Simulation summary

DFT (r2SCAN) predicts that a V_As–H complex near the Al2O3/cation-terminated In0.5Ga0.5As(001) interface (2.0 Å below interface 1 on the In0.5Ga0.5As side, top Al2O3/cation-terminated In0.5Ga0.5As(001) interface) (remark: one site in one model; one charge is only metastable; the passivant doesn't stay bonded at the defect; includes a wider rearrangement of the stack; its depth differs with its charge; the same calculation in HSE06 missed its lab check) has a transition level above valence band of In0.5Ga0.5As (+4/+2) of -0.37 eV, a transition level above valence band of In0.5Ga0.5As (+2/+1) of 0.25 eV, a transition level above valence band of In0.5Ga0.5As (+2/0) of -0.05 eV and a transition level above valence band of In0.5Ga0.5As (+1/0) of -0.36 eV.